Calculations on Y substituting for Al in amorphous Al2O3 sandwiched between Ru(0001) electrodes (2.4 Å from the electrode's outer plane at interface 1, at a site bonded to 3 O + 2 Ru, 10.5×10¹³ per cm²) with DFT-PBEsol (remark: one site in one model) yield a defect-to-electrode electron transfer (Bader charge analysis) of 0.07 and an yttrium Bader charge of 1.93 e.